First-principles data

r2SCAN+rVV10 with HSE06 band edges gives an I4₁md NbAs (001)/R3m GeTe (112̄0) stack (remark: this method failed a lab check: a barrier's change between two metals on one substrate) a p-type barrier height of -0.04 eV. r2SCAN+SOC gives FeV₂S₄ (C2/m) a mL(Fe) with the spin axis along [0.43 0 1] of 0.064 μ_B and a mL(V) with the spin axis along [0.43 0 1] of -0.024 μ_B.